DFT results

With HSE06 (relaxed in HSE06), we obtain for the O-site F dopant in low-density a-InGaZnO4 (5.24 g/cc) (O site originally coordinated by two Zn (1.86, 1.89 Å) and one In (2.05 Å), Fermi level at the CBM, referenced to ½F2 and ½O2) (remark: a learned potential made the glass; not checked against measurements; one site in one model) a formation energy (charge +1) of -0.87 eV. Calculations on Rh_3 adsorbed on pristine β-Si3N4(0001) (not reacted with the substrate) with PBEsol (remark: the same calculation in r2SCAN+rVV10 missed its lab check; an atom lies within the surface; the surface is metastable, as it has a lower form) yield an energy of the heaped or upright form less the flat-lying form of 1.52 eV. Calculations on the reaction CH3* + H* → CH4(g) (recombinative desorption) at two top atoms that surface each other across a trough (Ga-CH3 and As-H) on otherwise clean GaAs(110) (1.35 nm² cell) with ωB97M-V//r2SCAN+rVV10 (remark: r2SCAN+rVV10 missed its lab check on barriers) yield an activation barrier of 1.44 eV and a reverse barrier (from the adsorbed products) of 2.22 eV. With PBE0-D3(BJ)//ωB97X-D3(BJ), we obtain for gaseous BN (name: boron mononitride) (remark: the singlet is spin-contaminated, so the true gap is probably about twice this) an electronic energy of the singlet relative to the triplet of 0.16 eV.